Calculated properties

At the HSE level, Ga2AgPSe2 [No. 119] (-0.5% (001) biaxial strain) shows a calculated Eg^dir of 1.340 eV, an E(ε) − E(0) of 0.379 meV atom⁻¹ and a mean in-plane normal stress in the tension-positive convention of -0.461 GPa.
At the LDA level, monoclinic benzene (C6H6) [P21/c] (at 3 GPa) shows a calculated Eg^dir of 3.870 eV.
At the revM06 level, Pb6Se5Te [No. 12] (pressurized to 2 GPa) shows a calculated Eg^dir of 2.044 eV.
At the HSE level, α-copper indium diselenide ([001], [100] shear strain component = +1.8%) shows a calculated Eg^dir of 0.743 eV. When unstrained CuInSe2 (chalcopyrite, I-42d) is measured, the band gap is 1.02 eV (300 K).
At the HSE level, BiIr2AsS2 [No. 4] shows a calculated Eg^dir of 2.015 eV and a direction-averaged hole mass mh (harmonic mean) of 0.410 m0.
According to evGW0@PBEsol, strontium tungstate [No. 141] (same cell size and shape as BaWO4) has a calculated Eg^dir of 7.167 eV.
According to HSE, Ta2Sn2O7 [No. 12] has a calculated Eg^dir of 2.856 eV.
At the r2SCAN0 level, HfSi2O6 [No. 21] (pressurized to 5 GPa) shows a calculated Eg^dir of 8.011 eV.
At the DD-PBE0 level, C6H8N2O2 [No. 14] (pressurized to 3 GPa) shows a calculated Eg^dir of 4.189 eV.
At the evGW0@r2SCAN level, TiHfCa3O7 [No. 107] shows a calculated Eg^dir of 4.483 eV.
According to r²SCAN, Hg2Cd2Te3S [No. 1] (-2% uniaxial deformation along [001]) has a calculated Eg^dir of 0.270 eV.
According to HSE, AlRbS2 [No. 71] has a calculated Eg^dir of 4.040 eV and a median optical excitation energy of 8.470 eV.
At the DD-r2SCANH level, C3BrN [P21/m] (at 4 GPa) shows a calculated Eg^dir of 5.172 eV.
According to LDA, AuCs5O2Te [No. 123] has a calculated Eg^dir of 1.037 eV.
According to vdW-DF3-opt1, Ge2SeTe [Pmn21] (+1.2% biaxial strain in the (010) plane) has a calculated Eg^dir of 0.663 eV.
According to PBE0@PBE, WTeO6 [No. 65] (-1.6% (100) biaxial strain) has a calculated Eg^dir of 3.828 eV.